LAK ΔSCF on r2SCAN geometries predicts that a W atom (bonded to 14 W at 2.69 to 3.18 Å; 4.4 Å into the electrode from the electrode's outer plane) in a stack of sandwich of m-phase HfO2(010) between tungsten (110) slabs (oxygen content raised by 5.6 atoms per nm²) (remark: atoms' shifts narrowly missed their lab check; one small model of the interface) has a core-level W 4f7/2 binding energy (from the Fermi level, calibrated to one measured line) of 31.15 eV and a core-level W 4f binding-energy shift (relative to the mean line inside the electrode) of 0.00 eV.